First-principles data

r²SCAN predicts that Hf segregant at the Σ11 (113)[1-10] STGB in fcc Cu (one segregated atom for every 0.85 nm² of boundary) (remark: this method missed its lab check) has a segregation energy at the preferred site with respect to the substitutional position in bulk Cu (negative = exothermic) of -0.39 eV.